Computed values

Compound	Symmetry	Method	Theoretical energy band gap [eV]
ZnPdIrCa$_2$	Imm2, #44	DFT-HSE06	0.00